Nb5Ag3 (space group C2/m) | PET-OMat-S (machine-learned potential) | Voigt–Reuss–Hill shear modulus: 34.19 GPa | polycrystalline Young's modulus (Hill): 94.69 GPa | VRH Poisson's ratio: 0.385 | vL (polycrystal): 4.506 km s⁻¹ | vt (polycrystal): 1.950 km s⁻¹ | Debye temperature ΘD from the average sound velocity: 249.4 K
Ga3Al4N3As4 (space group Imm2) | PBEsol | average DOS within approximately ±0.4 eV of the Fermi level: 0.138 states/eV per atom
MnFeCo4Ga2 (space group R3m), R3m order with 75% unlike pairs | r2SCAN+rVV10 (remark: doubtful: it includes the strain energy of another functional's geometry) | energy difference ΔE with respect to the R-3m arrangement having 100% dissimilar-atom pairs: 21.10 meV per atom
Ru3Ga2B2 (space group Cmmm) | r2SCAN | longest Ru bond length in the first coordination shell: 2.546 angstrom